NaLiMnBr₂Cl₂ (space group Pm) was studied in PBEsol (remark: doubtful), where its hole effective mass mh* harmonically averaged over directions equals 1.844 m0.